Task: estimate the r²SCAN+rVV10 result for Cs3TeF (space group No. 221).
Answer: energy separation between the two highest valence bands 0.00 eV

Q: What does DFT-r2SCAN give for CaCu2In3 (space group No. 63)?
A: The average volume of calcium atoms by Bader partitioning is 16.6 Å³, the average volume of copper atoms by Bader partitioning is 17.3 Å³ and the average volume of indium atoms by Bader partitioning is 25.6 Å³.